DFT results

C₄H₆N₆O₃ (space group #15), biaxially strained by +2.4% in the (001) plane | HISS | theoretical smallest direct gap 4.152 eV
C₄F₁₂O₅Sb₂ (space group #15), pressure: 1 GPa | r2SCAN+D4 | theoretical smallest direct gap 4.957 eV
ZnRb₂GeSe₄ (space group #125) | B3LYP | theoretical smallest direct gap 2.794 eV
La₂MgSiO₆ (space group #148) | r²SCAN | theoretical smallest direct gap 4.660 eV
CaGeCl₄ (space group #12) | r2SCAN+rVV10 | theoretical smallest direct gap 3.442 eV
ZnMg₄SeTe₄ (space group #160) | r2SCANh | theoretical smallest direct gap 2.631 eV
ZnCd₅STe₅ (space group #25) | WC | theoretical smallest direct gap 0.602 eV
FeN₃O₃Br (space group #186), pressure: 1 GPa | HSE06+D3 | theoretical smallest direct gap 2.443 eV
tetragonal BaTiO3 (space group P4mm), +1.2% uniaxial strain along [110] | HSE | theoretical smallest direct gap 3.418 eV; vs observed: unstrained BaTiO3 (P4mm): smallest direct gap 3.05 eV (298 K, optical absorption)
CClN (space group Pmmn), at 1.5 GPa | optB88-vdW | theoretical smallest direct gap 5.642 eV
hexagonal La2O3 (space group P-3m1) | PBE0@PBE | theoretical smallest direct gap 6.574 eV; vs observed: La2O3 (C-form, Ia-3): optical gap 5.6 eV (film, onset of strong absorption, UV absorption edge)
Zn₃Mg₂S₂Te₃ (space group #160), under uniaxial strain of -1% in the [11̄00] direction | WC | theoretical smallest direct gap 0.731 eV